Formula; Case; Functional; Remark; Result
protonolysis reaction MoOF4(g) + CH3OH(g) → MoO(CH3O)F3(g) + HF(g); -; transition-state theory with Eckart tunneling on r²SCAN-D4//ωB97X-D3(BJ); the same calculation in ωB97M-V missed its lab check on rates; "log10 of the rate constant in cm³ molecule⁻¹ s⁻¹ (100 °C, high-pressure limit) -14.1; log10 of the rate constant in cm³ molecule⁻¹ s⁻¹ (200 °C, high-pressure limit) -14.1; log10 of the rate constant in cm³ molecule⁻¹ s⁻¹ (300 °C, high-pressure limit) -14.0; log10 of the rate constant in cm³ molecule⁻¹ s⁻¹ (400 °C, high-pressure limit) -13.9"
H-terminated InN(0001)-(2×2) with N adatoms; reaction H* + H* → H2(g) (recombinative desorption) at an adatom and the nearest rest atom (N-H and In-H), 1.30 nm² cell; HSE06-D3(BJ)//r²SCAN+rVV10; "not checked against measurements; a structure isn't fully relaxed"; "reaction energy (to the separated products) 2.88 eV; desorption energy of the gaseous product 0.17 eV"
V_O–F complex near the a-Al2O3/bixbyite In2O3(001) interface; 1.2 Å into the amorphous Al2O3 from interface 1; r2SCAN meta-GGA; "one site in one model; a lower structure may be missing; not checked against measurements"; "binding energy (positive if bound) relative to a free F atom (Fermi level at the VBM of bixbyite In2O3) 4.11 eV; binding energy (positive if bound) relative to a free F atom (Fermi level at mid-gap of bixbyite In2O3) 4.94 eV; binding energy (positive if bound) relative to a free F atom (Fermi level at the CBM of bixbyite In2O3) 5.77 eV"
a-Si3N4 with 4.3 NH2/nm² and 4.3 NH/nm²; "reaction N-[C4H8O]* + Mo(NtBu)2(NMe2)2 → N-Mo(NtBu)2(NMe2)* + [C4H8O]NMe2* (Mo(NtBu)2(NMe2)2 = bis(tert-butylimido)bis(dimethylamido)molybdenum) at a full inhibitor layer of butanal (bound by butanal → C4H8O*; 0.9 per nm²), 1.16 nm² cell, gas at 10 Pa"; transition-state theory on HSE06-D3(BJ)//r²SCAN+rVV10; "not checked against measurements; crowded by its periodic images; from a constrained structure, not a true saddle; its edge-sharing tetrahedra may be unusually reactive; one patch of a glass that a learned potential made; the final products' energy is unknown; the slab has a lower form; with estimated vibrations"; "log10 of the net rate per site in s⁻¹, ignoring competing reactions (150 °C) -55.7; log10 of the net rate per site in s⁻¹, ignoring competing reactions (250 °C) -45.9; log10 of the net rate per site in s⁻¹, ignoring competing reactions (350 °C) -39.2"